crystal & symmetry & functional & remark & highest zone-center phonon frequency [cm⁻¹] \\
\hline
YbHg2 & P6/mmm & PET-OMat-S (machine-learned potential) & without LO-TO splitting & 130 \\
Rh2AgGa2 & P4/mbm & DFT (PBEsol) & without LO-TO splitting & 278 \\
Ag2SnSeTe2 & Cmc21 & PET-MAD-S 1.6 (machine-learned potential) & without LO-TO splitting & 191 \\
Ga6Te4SeS & Cm & MACE-MPA-0+D3(BJ) (machine-learned potential) & without LO-TO splitting & 268 \\
HfWN & P3m1 & DFT (PBEsol) & without LO-TO splitting & 576 \\
Pt3Ni4 & R-3m & DFT (PBEsol) & without LO-TO splitting & 289 \\
CoAu2CuSn4 & P3m1 & PET-OMat-S (machine-learned potential) & without LO-TO splitting & 230 \\
HfTeH2 & R3m & SevenNet-l3i5 (machine-learned potential) & without LO-TO splitting & 1315 \\
MoMn2Ga & Fm-3m & DFT (PBEsol) & without LO-TO splitting & 262 \\
Hf8Al & I4/mmm & DFT (PBEsol) & without LO-TO splitting & 258 \\
Co5Cu2 & Immm & EAM (force field) & without LO-TO splitting & 301 \\
MgCd4S5 & I-4m2 & DFT (PBEsol) & without LO-TO splitting & 357 \\
NiAu4 & I4/m & DFT (PBEsol) & without LO-TO splitting & 163 \\
Al2BiSbO8 & Cmmm & MACE-MPA-0 (machine-learned potential) & without LO-TO splitting & 711 \\
Pd8Al & I4/mmm & DFT (PBEsol) & without LO-TO splitting & 236 \\
AuAgIn & I4mm & MACE-MPA-0 (machine-learned potential) & without LO-TO splitting & 135 \\
ZrRhAs & F-43m & DFT (PBEsol) & without LO-TO splitting & 229 \\
Ta2AgAl3 & P63/mmc & DFT (PBEsol) & without LO-TO splitting & 527 \\
YGeBi & Cmcm & DFT (PBEsol) & without LO-TO splitting & 180 \\
NbVMo3 & Cmcm & DFT (PBEsol) & without LO-TO splitting & 302 \\
PtAuAg2 & Pmm2 & DFT (PBEsol) & without LO-TO splitting & 181 \\
Zr3Ti2TaN6 & C2/m & PET-OMAD-S (machine-learned potential) & without LO-TO splitting & 572 \\
In2Ga2AlN5 & C2 & DFT (PBEsol) & without LO-TO splitting & 673 \\
Pt3Ag7 & Pmm2 & EAM (force field) & without LO-TO splitting & 186 \\
Ti3TaMo8 & Immm & EAM (force field) & without LO-TO splitting & 292 \\
BaFe2Si2 & I4/mmm & PET-OMat-S (machine-learned potential) & without LO-TO splitting & 404 \\
BaPdIn & C2/m & PET-OMat-S (machine-learned potential) & without LO-TO splitting & 170 \\
Y4AlCl5 & C2/m & DFT (PBEsol) & without LO-TO splitting & 384 \\
CoPt & P-3m1 & EAM (force field) & without LO-TO splitting & 298 \\
CsRb3Au4 & R-3m & PET-OMat-S (machine-learned potential) & without LO-TO splitting & 70 \\
Ba7Sb4O & C2/m & DFT (PBEsol) & without LO-TO splitting & 398 \\
Ba3As & R-3m & PET-OMat-S (machine-learned potential) & without LO-TO splitting & 126 \\